Calculated properties

| compound | space group | case | functional | result |
|---|---|---|---|---|
| NTi | - | (001) surface plane, 16.8 Å thick layer | PBEsol | mean distance to the nearest neighbour 2.072 Å; distance between the film's outermost nuclei 14.84 Å; shortest distance between two atoms 1.982 Å |
| Ag3Au | - | (0001) thin film, thickness ≈ 9 Å, Mg substituted for the outermost Ag | PBEsol | mean distance to the nearest neighbour 2.844 Å; height between the outermost atoms 7.193 Å; distance from a replaced site to the nearest atom of the rest of the film 2.827 Å |
| hexagonal GeSb2Te4 | - | (10-11) surface plane, 3.7 Å thick layer | PBE | mean distance to the nearest neighbour 2.918 Å; distance between the film's outermost nuclei 3.935 Å; shortest distance between two atoms 2.877 Å |
| Ta2WSi6 | C222 | (001) surface, 6.5 Å film | PBEsol | mean distance to the nearest neighbour 2.562 Å; distance between the film's outermost nuclei 4.479 Å; shortest distance between two atoms 2.523 Å |